* tetragonal Mg3RuY2 in P4/mmm, (001) slab: r²SCAN γ_surf 0.82 J/m²